Calculated properties

PBEsol predicts that hexagonal Fe3PbSi2 (No. 187) has a magnetic moment per atom of 0.69 μB per atom. PBEsol predicts that CoZn (Pm-3m) (remark: doubtful) has a magnetic moment per atom of 0.31 μB per atom. WC gives Ruddlesden-Popper Sr3Fe2O6 (remark: not the ground state) a magnetic moment per atom of 0.80 μB per atom. HSE06 gives tetragonal La2Mn2O3S2 (No. 139) a magnetic moment per atom of 0.00 μB per atom. PBEsol+SOC gives monoclinic BaCoS2O8 (No. 12) a magnetic moment per atom of 0.25 μB per atom. PBEsol+SOC gives orthorhombic Mn3Sn2Al (No. 65) (remark: not the ground state) a magnetic moment per atom of 1.56 μB per atom. rVV10 gives VTe2 (P-3m1) a magnetic moment per atom of 0.41 μB per atom. HSE06 predicts that Mn2N (Pnnm) has a magnetic moment per atom of 2.07 μB per atom. LDA gives LaTiBN (P4/nmm) a magnetic moment per atom of 0.00 μB per atom. PBEsol gives CrZrCN (R3m) (remark: not the ground state) a magnetic moment per atom of 0.53 μB per atom. r²SCAN+rVV10 predicts that tetragonal Ti4CoAg (No. 123) has a magnetic moment per atom of 0.09 μB per atom. vdW-DF-cx predicts that tetragonal Co2CrS4 (No. 111) has a magnetic moment per atom of 0.25 μB per atom. r²SCAN+rVV10 predicts that monoclinic CrCuTe4 (No. 10) has a magnetic moment per atom of 0.48 μB per atom. r²SCAN+rVV10 gives tetragonal Rb2CrF5 (No. 123) ((001) in-plane biaxial strain of +4.5%, no out-of-plane cell relaxation) a magnetic moment per atom of 0.00 μB per atom. PBEsol predicts that tetragonal Nb2RuNi (No. 123) (constrained to the W2RuNi lattice) has a magnetic moment per atom of 0.00 μB per atom. SCAN+rVV10 predicts that cubic Au7Co (No. 225) (remark: not the ground state) has a magnetic moment per atom of 0.26 μB per atom.